{"formula": "LaYBi2", "sg": "#166", "case": "neutral interstitial Li atom, 28-atom host supercell", "xc": "PBEsol", "density of states within about 0.4 eV of the Fermi energy [states/eV per atom]": 0.201}
{"formula": "CdGeTeO6", "sg": "P312", "case": "(11-20) surface, 10.1 Å film", "xc": "PBEsol", "surface energy σ [J m-2]": 1.34}
{"formula": "Heusler NbCo2Al", "sg": "Fm-3m", "case": "Fe substituting for Co, 1 in 16", "xc": "PBEsol", "density of states within about 0.4 eV of the Fermi energy [states/eV per atom]": 0.528, "electron spin polarization in an energy window around EF [%]": 25.44, "net μ_spin per cell [μ_B]": 14.96, "max. atomic spin moment ms [μ_B]": 0.999}
{"formula": "Y4SnN2S", "sg": "#187", "case": "neutral vacant N site, 32-atom host supercell", "xc": "HSE06", "density of states within about 0.4 eV of the Fermi energy [states/eV per atom]": 0.338}
{"formula": "delta-AuSn", "sg": "#194", "case": "Na replacing Sn, 1/16 substitution", "xc": "LDA", "remark": "doubtful: it includes the strain energy of another functional's geometry", "ΔE_sub [eV]": -0.02}
{"formula": "LaInAl", "sg": "#187", "xc": "PBEsol", "density of states within about 0.2 eV of the Fermi energy [states/eV per atom]": 0.526, "⟨vF⟩ [10⁵ m/s]": 4.887, "G_VRH [GPa]": 42.70, "VRH Young's modulus [GPa]": 104.6, "C11 [GPa]": 140.3, "C12 [GPa]": 32.55}
{"formula": "LaHfGe3 (11-20)", "sg": "#194", "case": "6.4 Å thick film", "xc": "HSE06", "computed VBM–CBM gap [eV]": 0.00}
{"formula": "Tl4Cr2F2I3Cl3", "sg": "C2", "xc": "HISS", "max. atomic spin moment ms [μ_B]": 3.360}